Simulation summary

Compound	Space group	Case	Method	Electronic density of states near the Fermi level (within about 0.4 eV) [states/eV per atom]
AlCNbW	#186	-	PBE	0.444
CNTaTi	#160	neutral titanium-site vacancy, calculated in a cell of 28 atoms	PBE	0.274